Calculated properties

## VBr3, sheet
DFT (r2SCAN) results
vacuum work function: 6.02 eV

## GeSeTe, 2D sheet, ε_biax = +0.5% in plane
DFT-PBEsol results
remark: doubtful
vacuum work function: 5.16 eV

## WMo₂ReS₈, 2D sheet, uniaxially strained by -2% along a shortest lattice vector
r2SCAN+rVV10 results
vacuum work function: 4.16 eV

## SnGeTe₄, 2D sheet
hybrid DFT (HSE06) results
remark: doubtful: this k-mesh is coarse for a metal
vacuum work function: 5.32 eV

## HfSnTeS₃, 2D sheet
rev-vdW-DF2 results
remark: doubtful
vacuum work function: 5.88 eV

## TaSSe, 2D sheet, uniaxially strained by +2% along a shortest lattice vector
DFT-PBEsol results
remark: doubtful
vacuum work function: 5.78 eV

## NbWTe₄, 2D sheet, uniaxial ΔL/L0 = +0.5% along the in-plane direction orthogonal to a shortest lattice vector
DFT-PBEsol results
vacuum work function: 5.00 eV

## OsReO₆, 2D sheet, ε_biax = +0.8% in plane
DFT (r2SCAN) results
remark: doubtful
vacuum work function: 6.09 eV

## neptunium triiodide (NpI₃), 2D sheet
DFT-PBEsol results
remark: doubtful
vacuum work function: 4.53 eV

## TiSSe, sheet, +4% uniaxial strain in its plane, at right angles to a shortest lattice vector, other dimensions held
DFT-PBEsol results
vacuum work function: 5.45 eV

## TaTiS₂Se₂, 2D sheet
MVS results
remark: doubtful
vacuum work function: 6.03 eV

## HfZrTaS6, sheet
r2SCAN-L results
remark: doubtful
vacuum work function: 5.19 eV

## Nb₂S₃Te, 2D sheet, uniaxially strained by -0.8% along a shortest lattice vector
DFT (LDA) results
remark: doubtful
vacuum work function: 5.93 eV

## TiSnTeS₃, 2D sheet, keeping the ZrSnTeS₃ lattice
hybrid DFT (HSE06) results
remark: doubtful
vacuum work function: 5.89 eV

## ReMoTe₄, 2D sheet
DFT-PBEsol results
vacuum work function: 4.36 eV

## Sn₂SeTe, 2D sheet, keeping the Ge₂SeTe lattice
DFT (LDA) results
vacuum work function: 3.79 eV